Q: What does GGA-PBEsol give for the (001) surface of BaMoO4 [P21/m] (22.4 Å film)?
A: The electron affinity (EA) is 1.7 eV.